Compound  Symmetry  Theory  Mean atomic volume [Å³/atom]
Pt3CaB  #99  BEEF-vdW  16